| formula | space group | case | functional | remark | result |
|---|---|---|---|---|---|
| BaGe(AsO₄)₂ | C2/m | - | r²SCAN | - | dimensionless Fröhlich coupling strength for electrons 2.70; electron polaron binding energy E_p 135 meV; polaron-renormalized electron effective mass 0.82 m_e; hole–LO-phonon Fröhlich coupling α_h 6.81; mean LO phonon frequency ω_LO 48 meV |
| Sr₂Cu₂ZnO₂S₂ | I4/mmm | free holes | HSE06+SOC | - | thermoelectric power at 900 K and a carrier density of 1e+18 cm⁻³ 704 uV/K; thermoelectric power at 900 K and a carrier density of 1e+19 cm⁻³ 507 uV/K; thermoelectric power at 900 K and a carrier density of 1e+20 cm⁻³ 314 uV/K; thermoelectric power at 900 K and a carrier density of 1e+21 cm⁻³ 147 uV/K |
| FeOSe | P21/c | - | r²SCAN | - | magnetic moment per atom 0.00 μB/atom |
| AuTeI | P21/c | holes | r2SCAN+SOC | The undoped crystal's own electrons and holes change the coefficient by 10 μV/K or more up to 10¹⁸ per cm³ at 600 K and up to 10¹⁹ at 900 K, and the second set's often at heavier doping and lower temperature too. Those values hang on the gap, and on giving electrons and holes the same relaxation time. r2SCAN usually makes a gap too narrow. HSE06 gives these bands a gap of 1.15 eV | thermoelectric power at 300 K and a carrier density of 1e+18 cm⁻³ 568 uV/K; thermoelectric power at 300 K and a carrier density of 1e+19 cm⁻³ 370 uV/K; thermoelectric power at 300 K and a carrier density of 1e+20 cm⁻³ 184 uV/K; thermoelectric power at 300 K and a carrier density of 1e+21 cm⁻³ 74 uV/K |
| Sr₄BiNTe | I4mm | - | r2SCAN+rVV10 and r2SCAN | signs depend on the cell's orientation | piezoelectric stress coefficient e15 0.20 C/m²; piezoelectric stress coefficient e31 -0.40 C/m²; piezoelectric stress coefficient e33 0.99 C/m² |
| Ca₂WO₅ | C2 | free holes | r2SCAN+SOC | - | thermoelectric power at 900 K and a carrier density of 1e+18 cm⁻³ 819 uV/K; thermoelectric power at 900 K and a carrier density of 1e+19 cm⁻³ 621 uV/K; thermoelectric power at 900 K and a carrier density of 1e+20 cm⁻³ 423 uV/K; thermoelectric power at 900 K and a carrier density of 1e+21 cm⁻³ 227 uV/K |
| LuInO₃ | Pnma | - | r²SCAN | has imaginary modes | wavenumber of the most imaginary phonon mode -35 cm-1; maximum phonon frequency 668 cm-1; highest Γ-point LO phonon wavenumber 668 cm-1 |
| Rb₄OBr₂ | I4/mmm | conduction electrons | r2SCAN+SOC | The undoped crystal's own electrons and holes change the coefficient by 10 μV/K or more up to 10¹⁸ per cm³ at 900 K, and the second set's often at heavier doping and lower temperature too. Those values hang on the gap, and on giving electrons and holes the same relaxation time. r2SCAN usually makes a gap too narrow. HSE06 gives these bands a gap of 1.71 eV | thermoelectric power at 900 K and a carrier density of 1e+18 cm⁻³ -424 uV/K; thermoelectric power at 900 K and a carrier density of 1e+19 cm⁻³ -326 uV/K; thermoelectric power at 900 K and a carrier density of 1e+20 cm⁻³ -148 uV/K |
| wurtzite gallium antimonide | - | free holes | HSE06+SOC | - | thermoelectric power at 600 K and a carrier density of 1e+18 cm⁻³ 416 uV/K; thermoelectric power at 600 K and a carrier density of 1e+19 cm⁻³ 249 uV/K; thermoelectric power at 600 K and a carrier density of 1e+20 cm⁻³ 119 uV/K |
| Cu2InAlS4 | I-4 | - | r²SCAN | - | elastic stiffness constant C16 -0.7 GPa |
| Ca₂MnTa₂O₈ | C2/c | - | r2SCAN+U | - | mean on-site interatomic force constant (IFC) for Ca 166 N/m; mean on-site interatomic force constant (IFC) for Mn 106 N/m; mean on-site interatomic force constant (IFC) for Ta 554 N/m; mean on-site interatomic force constant (IFC) for O 215 N/m |
| Be₂SnSiP₄ | I-4 | - | r²SCAN | - | √⟨u_c²⟩ of P at 298 K 0.076 angstrom; root mean square atomic displacement (P, ⊥ c, 298 K) 0.075 angstrom |